First-principles data

NiPd5Se8 (F-43m) was studied in DFT (r2SCAN), where its ΔE_f equals -0.3 eV/atom.
Within r2SCAN+U+rVV10, MnMo₂Cl₁₀ (P1̄) is found to have a shortest Mo–Cl distance of 2.25 Å and a shortest Mn–Cl distance of 2.33 Å.
BaCaMg₂Si₂ (P3̄m1) was studied in DFT (r2SCAN), where its unscreened Drude plasma frequency ħω_p equals 1.55 eV, its lowest plasmon energy equals 11.60 eV, its threshold photon energy ħω_ib for interband absorption equals 0.45 eV, its solar energy absorption of an opaque layer equals 56 %, its VLT (10 nm film) equals 27 % and its energy width ΔE of the hyperbolic window equals 0.00 eV.
AgCrHfS₄ (P2) was studied in DFT (r2SCAN), where its electron DOS effective mass equals 1.8 m₀, its N_C (300 K) equals 5.8e+19 cm^-3, its energy difference from the first conduction band to the next with the same spin equals 0.05 eV, its m_h* equals 0.81 m₀, its density of states effective mass of holes equals 1.4 m₀ and its 300 K effective density of valence-band states N_V equals 4.3e+19 cm^-3.